Computed values

formula  symmetry  functional  result
ScLa3O6  R3  DFT (PBEsol)  formation energy per atom -3.5 eV/atom
GeSiO4  F-43m  hybrid DFT (HSE06)  calculated E_gap 6.0 eV
Ni2Pt2GeSi3  Pm  DFT (PBEsol)  V/N 14 A^3/atom
Al4SbAs2P  P-42m  PBE+D3  V/N 24 A^3/atom